Simulation summary

Formula, Space group, Functional, Calculated electronic band gap [eV]
NbRu₂Li, Fm3̄m, GGA-PBEsol, 0.00